At the r2SCAN+rVV10 level, a normal Ge–Ge bond close to the interface between a nitrided GeO$_2$ film and a (001)-oriented Ge substrate (1.1 Å into the Ge from interface 2, total charge 0, reaction: among the atoms of Ge-Ge + H2O, a step that breaks Ge-Ge and O-H and forms Ge-H and Ge-H) (remark: one path at one site in one model; a more direct path may be much lower; not checked against measurements) shows a forward barrier of 2.08 eV and a reverse barrier of 1.16 eV.
At the r2SCAN+rVV10 level, an O dangling bond (backed by one Si) near the interface of SiO2 on Si(001) (3.8 Å into the amorphous SiO2 from interface 1, total charge 0, reaction: O-H + H′2 → O-H′ + HH′) (remark: one path at one site in one model; the reactants have a lower arrangement; the same calculation in HSE06 missed its lab check) shows a forward barrier of 2.72 eV and a reaction energy (final less initial state) of -0.06 eV.
At the HISS level, oxygen vacancy near the a-SiO$_2$/a-InGaZnO$_4$ interface (5.5 Å into the amorphous SiO2 from interface 1, total charge +1, reaction: among the atoms of Si-H-Si, a step that breaks O-Si and Si-H and forms In-O, O-H and Si-Si) (remark: one path at one site in one model; a more direct path may be much lower; not checked against measurements) shows a forward barrier of 5.66 eV and a reverse barrier of 3.87 eV.
According to RPBE, an N dangling bond (backed by two Si) near the interface of Si3N4 on the polar faces of GaN (2.4 Å into the amorphous Si3N4 from interface 2, the N face, (000-1), of GaN against Si3N4, total charge 0, reaction: N• + H2 → N-H + H) (remark: one path at one site in one model; the released atom ends up bonded, not free; not checked against measurements) has a forward barrier of 0.85 eV.
At the DFT (r2SCAN) level, N-vacancy defect near the interface between Al$_2$O$_3$ and Al$_{0.25}$Ga$_{0.75}$N(0001) (1.5 Å into the Al0.25Ga0.75N from interface 1, the Ga face, (0001), of Al0.25Ga0.75N against Al2O3, total charge +1, reaction: the N vacancy + H2 → 2 H on its cations) (remark: one path at one site in one model; the H2 is bound to the site; the start is hardly a minimum; not checked against measurements) shows a forward barrier of 0.00 eV and a reaction energy (final less initial state) of -1.77 eV.
According to HISS, a Si dangling bond with mixed back-bonding (two C, one N) near nitrided-SiO$_2$-covered 4H-SiC(11$\bar{2}$0) (0.6 Å into the 4H-SiC from interface 1, total charge +1, reaction: Si-H + H in a bond of the channel → bare Si + H2) (remark: one path at one site in one model; the bonds that change differ from those named; the same calculation in HSE06 missed its lab check) has a forward barrier of 0.93 eV, a reverse barrier of 1.08 eV and a reaction energy (final less initial state) of -0.15 eV.
At the r2SCAN+rVV10 level, a regular Zn-O bond near the interface of amorphous Al2O3 on amorphous InGaZn4O7 (0.2 Å into the amorphous Al2O3 from interface 1, total charge 0, reaction: Zn-O + H2 → Zn-H + H-O) (remark: one path at one site in one model; not checked against measurements) shows a forward barrier of 1.63 eV, a reverse barrier of 0.37 eV and a reaction energy (final less initial state) of 1.26 eV.
At the RPBE level, a Si dangling bond (backed by three Si) near the interface of SiO2 on Si0.75Ge0.25(001) strained to Si (0.8 Å into the Si0.75Ge0.25 from interface 2, total charge 0, reaction: Si• + H2 → Si-H + H) (remark: one path at one site in one model; the released atom ends up bonded, not free; an end point may not be fully relaxed; the same calculation in HSE06 missed its lab check) shows a forward barrier of 1.06 eV.